First-principles data

* AlH(CH3)2* → AlH(CH3)* + CH3* on RuAl(100) with Al termination and a CO precoverage of 11.2 per nm², surface cell area 1.07 nm²: optB88-vdW//rev-vdW-DF2 (remark: the same calculation in rev-vdW-DF2 missed its lab check on clean surfaces' barriers; the layer rearranges into a higher form than its reference, and a lower one may exist; the barrier may be too low, as DFT didn't follow the whole path; it binds differently on the clean surface) energy of the transition state less that on the clean surface, both relative to the gas 3.00 eV
* the reaction CH3CH2I* → C2H5* + I* on Ir(111) precovered with 3.1 acac per nm², 1.61 nm² cell, acac: acetylacetonate: RPBE//rev-vdW-DF2 (remark: the layer has a lower arrangement that the search missed; the layer rearranges into a higher form than its reference, and a lower one may exist; the search may have missed a lower arrangement of the layer; it binds differently on the clean surface; the clean surface's cell may differ in width; further bonds break past the saddle) energy of the transition state less that on the clean surface, both relative to the gas 2.69 eV